monoclinic SnSi2O6 (C2/c) (biaxially strained by -0.5% in the (100) plane) was studied in HSE06@PBE, where its calculated band gap equals 5.2 eV. Within DFT (LDA), rhombohedral GaAlPSb (R3m) (biaxially strained by -1.5% in the (0001) plane) (remark: doubtful) is found to have a density of states within about 0.2 eV of the Fermi level of 0.037 states/eV per atom. Within DFT-PBEsol, Sc2YN3 (P-3m1) is found to have a lowest optical phonon at the zone centre (negative if imaginary) of 94.02 cm⁻¹. Within HSE06@PBE, cubic Mg4Cl5F3 (P-43m) is found to have a calculated band gap of 4.9 eV. Within DFT-r2SCAN, MgCu2-type SrAl2 (Fd-3m) is found to have a volume of 23 Å³/atom. Within DFT-r2SCAN, KLaSn2O6 (P4/mmm) is found to have a calculated band gap of 2.3 eV. monoclinic barium strontium titanium oxide BaSrTi2O6 (Pm) (biaxially strained by -1.6% in the (100) plane) was studied in DFT-PBEsol (remark: doubtful), where its hole mass (harmonic mean over directions) equals 1.148 m_e. normal spinel MnGa2O4 (-1.5% [110] uniaxial strain) was studied in DFT-PBEsol, where its volume equals 11 Å³/atom.